First-principles data

r2SCAN meta-GGA run on HfNbSi2 (R-3m, #166) finished: calculated density = 7.591 g cm⁻³, mean nearest-neighbour (NN) spacing = 2.599 Å, lattice constant a = 3.679 Å, lattice parameter c = 18.34 Å, ⟨d⟩ from the Nb site to its 6 NNs = 2.581 Å
DFT (PBEsol) run on Ni2AgInBi (P3m1) finished: calculated density = 10.29 g cm⁻³, mean nearest-neighbour (NN) spacing = 2.610 Å, lattice constant a = 4.380 Å, lattice parameter c = 5.331 Å, ⟨d⟩ from the Ag site to its 12 NNs = 2.874 Å
DFT (PBE) run on NbVC2 (R-3m, #166) finished: calculated density = 6.849 g cm⁻³, mean nearest-neighbour (NN) spacing = 2.148 Å, lattice constant a = 3.076 Å, lattice parameter c = 14.90 Å, ⟨d⟩ from the Nb site to its 6 NNs = 2.207 Å
DFT (PBE) run on TiBiSc2O6 (R3) finished: calculated density = 5.780 g cm⁻³, mean nearest-neighbour (NN) spacing = 2.056 Å, lattice constant a = 5.500 Å, lattice parameter c = 14.57 Å, ⟨d⟩ from the Sc site to its 6 NNs = 2.155 Å
DFT (PBE) run on Ge3C (P3m1, #156) finished: calculated density = 5.370 g cm⁻³, mean nearest-neighbour (NN) spacing = 2.167 Å, lattice constant a = 3.664 Å, lattice parameter c = 12.23 Å, ⟨d⟩ from the C site to its 4 NNs = 2.150 Å
DFT (PBE) run on HfGe3O8 (Pmmm) finished: calculated density = 6.854 g cm⁻³, mean nearest-neighbour (NN) spacing = 1.931 Å, lattice constant a = 2.993 Å, lattice parameter b = 6.484 Å, lattice parameter c = 6.546 Å, ⟨d⟩ from the Ge site to its 6 NNs = 1.948 Å
DFT (PBEsol) run on Ga3B2Sb5 (R3m, #160) finished: calculated density = 5.803 g cm⁻³, mean nearest-neighbour (NN) spacing = 2.433 Å, lattice constant a = 4.065 Å, lattice parameter c = 50.36 Å, ⟨d⟩ from the B site to its 4 NNs = 2.396 Å
DFT (PBE) run on spinel zinc thiochromite finished: calculated density = 3.913 g cm⁻³, mean nearest-neighbour (NN) spacing = 2.370 Å, lattice constant a = 10.04 Å, ⟨d⟩ from the Zn site to its 4 NNs = 2.355 Å; vs measured: density = 4.045 g/cm³ (kalininite, spinel, natural mineral with minor Cu, V and Sb, calculated from X-ray cell), a = 9.988 Å (spinel)
DFT (PBEsol) run on CsV2P2 (I4/mmm, #139) finished: calculated density = 4.462 g cm⁻³, mean nearest-neighbour (NN) spacing = 2.600 Å, lattice constant a = 3.867 Å, lattice parameter c = 14.77 Å, ⟨d⟩ from the V site to its 4 NNs = 2.346 Å
DFT (PBEsol) run on In4GaAlSb6 (P3m1, #156) finished: calculated density = 5.452 g cm⁻³, mean nearest-neighbour (NN) spacing = 2.747 Å, lattice constant a = 4.504 Å, lattice parameter c = 22.30 Å, average distance from the Sb site to its first coordination shell = 2.766 Å
DFT (PBEsol) run on TiWIr2 (P4/mmm, #123) finished: calculated density = 17.39 g cm⁻³, mean nearest-neighbour (NN) spacing = 2.725 Å, lattice constant a = 2.801 Å, lattice parameter c = 7.496 Å, ⟨d⟩ from the Ir site to its 13 NNs = 2.828 Å
DFT (PBE) run on Pt2Ru3 (I4/mmm, #139) finished: calculated density = 15.91 g cm⁻³, mean nearest-neighbour (NN) spacing = 2.695 Å, lattice constant a = 2.718 Å, lattice parameter c = 19.59 Å, ⟨d⟩ from the Ru site to its 12 NNs = 2.707 Å